{"formula": "zinc-blende gallium monophosphide", "sg": "F-43m", "case": "Cu-for-Ga substitution, charge 0, spin 1, about C3v symmetry, nucleus: P with 1 Cu at 2.31 Å and 3 Ga at 2.34 to 2.37 Å, 2.31 Å from the atom with the most spin, mean of 3 alike", "xc": "hybrid DFT (HSE06)", "remark": "sensitive to the k-mesh", "site spin magnetisation (Voronoi-cell integration) [electrons]": 0.262, "PAW-sphere s spin population of the atom [electrons]": 0.012, "p-orbital spin population in the atom's PAW sphere [electrons]": 0.155, "d-projected spin magnetization within the atom's PAW sphere [electrons]": 0.001}
{"formula": "monoclinic hafnium dioxide", "sg": "P21/c", "case": "Al-for-Hf substitution paired with a W-for-Hf substitution, charge -2, spin 3/2, about C1 symmetry, nucleus: Hf with 7 O at 1.99 to 2.29 Å, 3.83 Å from the atom with the most spin", "xc": "hybrid DFT (HSE06)", "site spin magnetisation (Voronoi-cell integration) [electrons]": 0.027, "PAW-sphere s spin population of the atom [electrons]": 0.001, "p-orbital spin population in the atom's PAW sphere [electrons]": 0.001, "d-projected spin magnetization within the atom's PAW sphere [electrons]": 0.026}
{"formula": "3C-SiC", "sg": "F-43m", "case": "Ag on Si's site, 3C polytype, charge -1, spin 1, about C3v symmetry, nucleus: Ag with 4 C at 2.12 to 2.15 Å, part of the defect, 2.15 Å from the atom with the most spin", "xc": "hybrid DFT (HSE06)", "site spin magnetisation (Voronoi-cell integration) [electrons]": 0.338, "PAW-sphere s spin population of the atom [electrons]": -0.007, "p-orbital spin population in the atom's PAW sphere [electrons]": 0.050, "d-projected spin magnetization within the atom's PAW sphere [electrons]": 0.200, "f-orbital spin population in the atom's PAW sphere [electrons]": 0.002}
{"formula": "sinoite (disilicon dinitride oxide)", "case": "Ni-for-Si substitution, charge -2, spin 1, about C1 symmetry, nucleus: Si with 1 O at 1.64 Å and 3 N at 1.65 to 1.76 Å, 3.16 Å from the atom with the most spin", "xc": "DD-PBE0 on HSE06 geometries", "site spin magnetisation (Voronoi-cell integration) [electrons]": 0.004}
{"formula": "A-lanthanum(III) oxide", "case": "Hf-for-La substitution paired with a vacancy on the O sublattice, charge -3, spin 1, on the O site with 4 La at a mean 2.39 Å, about Cs symmetry, nucleus: La with 7 O at 2.36 to 2.79 Å, 3.69 Å from the atom with the most spin", "xc": "DD-PBE0 on HSE06 geometries", "remark": "the ground state is unsure", "site spin magnetisation (Voronoi-cell integration) [electrons]": 0.140}
{"formula": "diamond cubic Si", "sg": "Fd-3m", "case": "Bi on Si's site next to a vacancy of Si, charge 0, spin 1/2, about Cs symmetry, nucleus: Bi with 3 Si at 2.71 Å, part of the defect, 3.35 Å from the atom with the most spin", "xc": "hybrid DFT (HSE06)", "remark": "the ground state is unsure; may be spin-contaminated", "site spin magnetisation (Voronoi-cell integration) [electrons]": 0.011, "PAW-sphere s spin population of the atom [electrons]": 0.015, "p-orbital spin population in the atom's PAW sphere [electrons]": -0.017, "d-projected spin magnetization within the atom's PAW sphere [electrons]": 0.007}
{"formula": "monoclinic ZrO2", "sg": "P21/c", "case": "Sc on Zr's site next to interstitial H, charge -1, spin 1/2, about C1 symmetry, nucleus: Zr with 7 O at 2.09 to 2.26 Å, 3.35 Å from the atom with the most spin", "xc": "r²SCAN on HSE06 geometries", "remark": "this charge is never the stable one", "site spin magnetisation (Voronoi-cell integration) [electrons]": 0.132}
{"formula": "c-indium sesquioxide", "case": "vanadium-for-In substitution, charge +1, spin 1/2, on the In site with 6 O at a mean 2.19 Å, about C2 symmetry, nucleus: V with 6 O at 1.88 to 2.19 Å, part of the defect and with the most spin", "xc": "DD-PBE0 on HSE06 geometries", "site spin magnetisation (Voronoi-cell integration) [electrons]": 1.001}
{"formula": "alpha-aluminium oxide", "case": "Ca-for-Al substitution paired with a Si-for-Al substitution, charge +1, spin 1/2, about C1 symmetry, nucleus: Si with 6 O at 1.80 to 1.84 Å, part of the defect, 5.28 Å from the atom with the most spin", "xc": "DD-PBE0 on HSE06 geometries", "site spin magnetisation (Voronoi-cell integration) [electrons]": 0.000}
{"formula": "β-trisilicon tetranitride", "sg": "P63/m", "case": "Ag interstitial, charge 0, spin 1/2, about C3h symmetry, nucleus: Ag with 9 N at 2.53 to 2.86 Å and 3 Si at 2.71 Å, part of the defect and with the most spin", "xc": "PBEsol on HSE06 geometries", "site spin magnetisation (Voronoi-cell integration) [electrons]": 0.389}
{"formula": "diamond-cubic germanium", "case": "vacancy paired with a F interstitial, at the measured lattice, charge -1, spin 1, about Cs symmetry, nucleus: Ge with 4 Ge at 2.45 to 2.48 Å, 6.68 Å from the atom with the most spin, mean of 2 alike", "xc": "r²SCAN on HSE06 geometries", "remark": "the ground state is unsure; probably depends on the cell's size", "site spin magnetisation (Voronoi-cell integration) [electrons]": 0.024}
{"formula": "HfZrO4 (hafnium zirconate)", "sg": "Pc", "case": "Co-for-Hf substitution, polar orthorhombic phase, Hf and Zr in alternate (001) planes, charge 0, spin 5/2, about C1 symmetry, nucleus: Zr with 7 O at 2.05 to 2.29 Å, 3.65 Å from the atom with the most spin", "xc": "r²SCAN on HSE06 geometries", "remark": "a lower, rearranged state exists", "site spin magnetisation (Voronoi-cell integration) [electrons]": 0.008}
{"formula": "ZB gallium monoarsenide", "case": "Ti-for-Ga substitution, charge 0, spin 1/2, about D2d symmetry, nucleus: Ga with 4 As at 2.45 to 2.46 Å, 4.01 Å from the atom with the most spin, mean of 4 alike", "xc": "hybrid DFT (HSE06)", "site spin magnetisation (Voronoi-cell integration) [electrons]": -0.002, "p-orbital spin population in the atom's PAW sphere [electrons]": -0.001, "d-projected spin magnetization within the atom's PAW sphere [electrons]": -0.001}
{"formula": "anatase TiO2", "sg": "I41/amd", "case": "Ni on Ti's site, charge +1, spin 1/2, about Cs symmetry, nucleus: Ti with 6 O at 1.93 to 1.98 Å, 5.55 Å from the atom with the most spin", "xc": "r²SCAN on HSE06 geometries", "remark": "a lower, rearranged state exists", "site spin magnetisation (Voronoi-cell integration) [electrons]": -0.002}
{"formula": "cubic yttrium(III) oxide", "sg": "Ia-3", "case": "Al-for-Y substitution, charge +1, spin 1/2, on the Y site with 6 O at a mean 2.28 Å, about C1 symmetry, nucleus: Y with 6 O at 2.21 to 2.35 Å, 2.32 Å from the atom with the most spin", "xc": "hybrid DFT (HSE06)", "site spin magnetisation (Voronoi-cell integration) [electrons]": -0.007, "PAW-sphere s spin population of the atom [electrons]": -0.001, "p-orbital spin population in the atom's PAW sphere [electrons]": -0.005, "d-projected spin magnetization within the atom's PAW sphere [electrons]": -0.008, "f-orbital spin population in the atom's PAW sphere [electrons]": 0.001}
{"formula": "wurtzite gallium mononitride", "case": "Cd-for-Ga substitution paired with a Mn-for-Ga substitution, charge +1, spin 1, about Cs symmetry, nucleus: Mn with 4 N at 1.74 to 1.83 Å, part of the defect and with the most spin", "xc": "hybrid DFT (HSE06)", "site spin magnetisation (Voronoi-cell integration) [electrons]": 2.210, "PAW-sphere s spin population of the atom [electrons]": 0.016, "p-orbital spin population in the atom's PAW sphere [electrons]": -0.006, "d-projected spin magnetization within the atom's PAW sphere [electrons]": 2.172}
{"formula": "wurtzite AlN", "sg": "P63mc", "case": "Be on Al's site next to Ti on Al's site, charge -1, spin 1/2, about Cs symmetry, nucleus: Al with 4 N at 1.88 to 1.90 Å, 2.94 Å from the atom with the most spin, mean of 2 alike", "xc": "hybrid DFT (HSE06)", "site spin magnetisation (Voronoi-cell integration) [electrons]": 0.005, "PAW-sphere s spin population of the atom [electrons]": 0.001, "d-projected spin magnetization within the atom's PAW sphere [electrons]": 0.001}
{"formula": "zinc-blende SiGe", "case": "vacancy on the Ge sublattice paired with a vacancy on the Si sublattice, an ordered alloy, charge +1, spin 1/2, about Cs symmetry, nucleus: Si with 4 Ge at 2.40 Å, 11.8 Å from the atom with the most spin", "xc": "DD-PBE0 on HSE06 geometries", "site spin magnetisation (Voronoi-cell integration) [electrons]": 0.008}
{"formula": "hexagonal germanium oxide", "case": "Y-for-Ge substitution paired with a H interstitial, charge +1, spin 1/2, about C1 symmetry, nucleus: Y with 7 O at 2.01 to 3.03 Å, part of the defect, 3.03 Å from the atom with the most spin", "xc": "DD-PBE0 on HSE06 geometries", "remark": "a lower, rearranged state exists", "site spin magnetisation (Voronoi-cell integration) [electrons]": -0.002}
{"formula": "zircon (ZrSiO4)", "case": "N-for-O substitution paired with a N-for-O substitution, charge +1, spin 1/2, about C1 symmetry, nucleus: Si with 3 O at 1.60 to 1.61 Å and 1 N at 1.78 Å, 1.78 Å from the atom with the most spin", "xc": "hybrid DFT (HSE06)", "remark": "a lower, rearranged state exists", "site spin magnetisation (Voronoi-cell integration) [electrons]": 0.011, "PAW-sphere s spin population of the atom [electrons]": -0.002, "p-orbital spin population in the atom's PAW sphere [electrons]": -0.004, "d-projected spin magnetization within the atom's PAW sphere [electrons]": 0.005}
{"formula": "InGaZnO4 (indium gallium zinc oxide)", "sg": "P2/m", "case": "Li-for-Zn substitution paired with a Zn antisite on the Ga site, Ga and Zn ordered in rows, charge +1, spin 3/2, about C1 symmetry, nucleus: Zn with 5 O at 1.94 to 2.20 Å, part of the defect, 5.18 Å from the atom with the most spin", "xc": "PBEsol on HSE06 geometries", "site spin magnetisation (Voronoi-cell integration) [electrons]": 0.042}
{"formula": "hafnon (hafnium(IV) silicate)", "case": "Al-for-Si substitution paired with a vacancy on the O sublattice, charge 0, spin 1/2, about Cs symmetry, nucleus: Hf with 8 O at 2.11 to 2.28 Å, 3.63 Å from the atom with the most spin", "xc": "hybrid DFT (HSE06)", "site spin magnetisation (Voronoi-cell integration) [electrons]": 0.007, "PAW-sphere s spin population of the atom [electrons]": 0.001, "p-orbital spin population in the atom's PAW sphere [electrons]": 0.001, "d-projected spin magnetization within the atom's PAW sphere [electrons]": 0.006}
{"formula": "α-quartz silicon(IV) oxide", "sg": "P3221", "case": "Hg-for-Si substitution, charge -1, spin 1/2, about C2 symmetry, nucleus: Si with 4 O at 1.60 to 1.62 Å, 6.23 Å from the atom with the most spin, mean of 2 alike", "xc": "hybrid DFT (HSE06)", "site spin magnetisation (Voronoi-cell integration) [electrons]": 0.001}
{"formula": "cubic diamond (carbon)", "case": "Y at a substitutional site, charge 0, spin 1/2, about Cs symmetry, nucleus: C with 4 C at 1.49 to 1.59 Å and 1 Y at 2.43 Å, 1.49 Å from the atom with the most spin, mean of 2 alike", "xc": "r²SCAN on HSE06 geometries", "site spin magnetisation (Voronoi-cell integration) [electrons]": -0.001}
{"formula": "rutile tin(IV) oxide", "case": "Nb-for-Sn substitution paired with a vacancy on the Sn sublattice, charge -2, spin 1/2, about C1 symmetry, nucleus: Sn with 6 O at 1.94 to 2.10 Å, 4.73 Å from the atom with the most spin", "xc": "r²SCAN on HSE06 geometries", "site spin magnetisation (Voronoi-cell integration) [electrons]": 0.000}